InNdCa2 (Fm-3m, #225) by MACE-MPA-0 (machine-learned potential) → elastic constant C11 23.82 GPa, elastic constant C12 28.74 GPa, elastic constant C44 19.13 GPa
Cu2PtAl (P2/m, #10) by AM05 → density of electronic states g(E) within roughly 0.2 eV on either side of the Fermi level 0.354 states/eV per atom, average vF 6.380 10⁵ m/s